formula & symmetry & case & functional & remark & ideal tensile strength (first peak of the true stress) [GPa] & engineering tensile strain at the peak stress [%] & change in the ideal tensile strength from the pure host's [%] \\
\hline
gallium(III) nitride & P6_3mc & ordered substitutional alloy with In occupying 1/2 of the Ga sites, wurtzite phase, neutral GaInN2 cell with P3m1 symmetry, In ordered in complete (0001) layers, under uniaxial tensile stress along [0001] & r²SCAN & not checked against measurements; earlier instabilities weren't tested & 29.9 & 15 & -13.5 \\